Computed values

The F-Si pair (F_O–Si_Ge) in α-quartz germanium dioxide in No. 152 (charge +1, C1 symmetry, local vibrational mode: the 9th highest of 9, in a phonon gap) was studied in r²SCAN (remark: its lab check passed, but had no case like this; may lie within the host's longitudinal optical band), where its harmonic vibrational frequency shift on substituting ³⁰Si for the defect's ²⁸Si equals -1.1 cm-1.
The complex formed by a Si antisite on the C site and vanadium incorporated on the Si sublattice in 4H-silicon carbide in No. 186 (4H polytype, charge +3, Cs symmetry, local vibrational mode: the highest of 4, mainly a stretch of C-Si) was studied in r²SCAN (remark: may lie within the host's longitudinal optical band), where its harmonic vibrational frequency shift on substituting ³⁰Si for the defect's ²⁸Si equals -7.5 cm-1 and its change in harmonic vibrational frequency when carbon-13 replaces one carbon-12 atom 1.76 Å from the defect's silicon equals -21.8 cm-1.
Within r²SCAN, the C-Mg pair (C_Al–Mg_Al) in alpha-alumina (charge +3, C1 symmetry, local vibrational mode: the 2nd highest of 3) (remark: its lab check passed, but had no case like this; the ground state's spin is unsure) is found to have a Δω_harm (¹²C→¹³C at defect C) of -39.0 cm-1.
The Si-Si pair (Si_Y–Si_Y) in cubic yttrium oxide (charge +2, C1 symmetry, local vibrational mode: the 5th highest of 8) was studied in r²SCAN (remark: its lab check passed, but had no case like this), where its vibrational isotope shift Δν in the harmonic approximation with both Si atoms of the complex changed from ²⁸Si to ³⁰Si equals -10.6 cm-1 and its harmonic isotopic shift on replacing ¹⁶O with ¹⁸O at a site 1.69 Å from the defect's Si equals -14.7 cm-1.
Within r²SCAN, Fe on Ga's site next to Mg on Ga's site in wurtzite GaN in P63mc (charge 0, Cs symmetry, local vibrational mode: the 3rd highest of 3, in a phonon gap) (remark: its lab check passed, but had no case like this) is found to have a ²⁴Mg → ²⁶Mg isotope shift of the harmonic frequency (defect Mg atom substituted) of -4.6 cm-1.
Within r²SCAN, C on As's site next to C on As's site in CuAu-I ordered InGaAs2 in P-4m2 (In and Ga in alternate (001) planes (the real alloy is mostly random), charge +2, C1 symmetry, local vibrational mode: the highest of 4 found about its light atoms, mainly a stretch of C-C) is found to have a harmonic vibrational frequency shift on substituting ¹³C for both ¹²C atoms of the defect of -74.5 cm-1.
Within r²SCAN, Mg on In's site next to P on In's site in zinc-blende InP in F-43m (charge +1, Cs symmetry, local vibrational mode: the 9th highest of 12 found about its light atoms, in a phonon gap) (remark: its lab check passed, but had no case like this; further local modes may be missing) is found to have a ²⁴Mg → ²⁶Mg isotope shift of the harmonic frequency (defect Mg atom substituted) of -2.2 cm-1.
The Sc-Si pair (Sc_Hf–Si_Hf) in HfZrO4 (HZO) in No. 7 (polar orthorhombic phase, Hf and Zr in alternate (001) planes, charge -1, C1 symmetry, local vibrational mode: the 2nd highest of 3, mainly a stretch of O-Si) was studied in r²SCAN (remark: its lab check passed, but had no case like this; the structure may be metastable in r2SCAN), where its harmonic vibrational frequency shift on substituting ³⁰Si for the defect's ²⁸Si equals -7.5 cm-1 and its harmonic isotopic shift on replacing ¹⁶O with ¹⁸O at a site 1.65 Å from the defect's Si equals -28.0 cm-1.
The F-Si pair (F_O–Si_Hf) in ferroelectric orthorhombic hafnium oxide (charge +1, at a 3-fold site of O, C1 symmetry, local vibrational mode: the highest of 3) was studied in r²SCAN (remark: its lab check passed, but had no case like this), where its harmonic vibrational frequency shift on substituting ³⁰Si for the defect's ²⁸Si equals -14.4 cm-1 and its harmonic isotopic shift on replacing ¹⁶O with ¹⁸O at a site 1.62 Å from the defect's Si equals -17.6 cm-1.
B on Ge's site next to P on Ge's site in zinc-blende SiGe in F-43m (an ordered alloy, charge 0, Cs symmetry, local vibrational mode: the highest of 10) was studied in r²SCAN, where its isotopic shift Δν in the harmonic approximation (¹⁰B relative to ¹¹B at the B atom of the defect) equals 23.8 cm-1.
Within r²SCAN, the C-vacancy pair (C_As–Va_B) in zinc-blende boron arsenide (charge 0, C3v symmetry, local vibrational mode: the highest of 5, 2-fold degenerate) (remark: a nearby empty level may soften the modes too much; another spin is lower in r2SCAN) is found to have a Δω_harm (¹²C→¹³C at defect C) of -20.3 cm-1.
The Si-F pair (Si_Zr–F_i) in monoclinic zirconia (charge -1, C1 symmetry, local vibrational mode: the highest of 4, shared by the defect's Si and F) was studied in r²SCAN (remark: its lab check passed, but had no case like this), where its harmonic vibrational frequency shift on substituting ³⁰Si for the defect's ²⁸Si equals -16.2 cm-1 and its harmonic isotopic shift on replacing ¹⁶O with ¹⁸O at a site 1.60 Å from the defect's Si equals -7.7 cm-1.